crystal, symmetry, method, remark, result
Sc6Zr3Ru4Cd2Zn3, "P-3m1, #164", r²SCAN+rVV10, -, atomic volume 18.2 Å^3/atom
RbAgFeF6, "P-421m, #113", r²SCAN+U, -, magnetic moment 0.00 μB per atom
iron dioxide, "Ima2, #46", r²SCAN+U, the magnetic order is undecided, magnetic moment 0.00 μB per atom
B2 ScCu, "Pm-3m, #221", r2SCAN meta-GGA, -, ρ 5.32 g/cm3; formation energy with respect to competing phases -36 meV per atom; E_coh 4.23 eV atom⁻¹; total density of states (TDOS) at E_F 0.62 per eV per atom
Sc29Ta8Ag43, "I-42m, #121", r2SCAN meta-GGA, -, magnetic moment 0.00 μB per atom
Gd3In5O12, P-6m2, r2SCAN meta-GGA, -, atomic volume 14.7 Å^3/atom
Mn2SiO5, P-1, r²SCAN+U, -, atomic volume 10.3 Å^3/atom
WOCl3, P-421m, r²SCAN+U+rVV10, -, modulus of rigidity 14 GPa; Young's modulus E 35 GPa
YSc3O6, "R3, #146", HSE06 hybrid DFT, -, calculated E_g^dir 6.24 eV
SrTcO3, "Cmc21, #36", HSE06 hybrid DFT, -, magnetic moment 0.00 μB per atom
NaRuSiO5, "C2/c, #15", r2SCAN meta-GGA, -, maximum spin polarization of the current over all directions 0.00 %; maximum altermagnetic splitting ΔE_max 0.00 eV; average altermagnetic spin splitting 0.000 eV; stabilization energy of the best altermagnetic state over the best non-altermagnetic state -21.8 meV per magnetic atom
Mn2Co4GeP, P4/mmm, r2SCAN meta-GGA, -, ρ 8.35 g/cm3; formation energy with respect to competing phases 59 meV per atom; E_coh 4.40 eV atom⁻¹; total density of states (TDOS) at E_F 0.23 per eV per atom
LiCu3Ga4S8(101), "P-4, #81", r2SCAN meta-GGA, -, surface formation energy 0.58 J m-2
CaHg3As6O18Br2, P-1, r²SCAN+rVV10, -, ρ 5.95 g/cm3; formation energy with respect to competing phases 17 meV per atom; E_coh 3.93 eV atom⁻¹
Ga3AlO3, "P-3, #147", r2SCAN meta-GGA, -, magnetic moment 0.00 μB per atom
Ti2VO5, C2/c, "r²SCAN+U, by a search for non-collinear orders", -, net magnetic moment (non-collinear calculation) 0.00 μB per formula unit
MnNiCu2Al4, R-3m, r2SCAN meta-GGA, -, magnetic moment 0.53 μB per atom
Cd3TeO5, P21, r²SCAN+rVV10, -, magnetic moment 0.00 μB per atom
"chromium(II,III) oxide", "I41/amd, #141", r²SCANh, -, atomic volume 10.3 Å^3/atom
Hf2Ti2C3(31-1), "C2/m, #12", r2SCAN meta-GGA, -, surface formation energy 1.99 J m-2
SrCa3Ti3VN8, "P21/m, #11", r2SCAN meta-GGA, -, ρ 3.96 g/cm3; formation energy with respect to competing phases 45 meV per atom; E_coh 5.61 eV atom⁻¹; total density of states (TDOS) at E_F 0.09 per eV per atom
Ti2CrSn4, "P4/mmm, #123", r2SCAN meta-GGA, -, ρ 6.80 g/cm3; formation energy with respect to competing phases 156 meV per atom; E_coh 3.76 eV atom⁻¹; total density of states (TDOS) at E_F 0.53 per eV per atom
Li9Fe6Cr(PO4)8, "Pm, #6", r²SCAN+U, -, modulus of rigidity 53 GPa; Young's modulus E 134 GPa
BeP2S6, I-42d, r2SCAN meta-GGA, -, E_form -0.43 eV atom⁻¹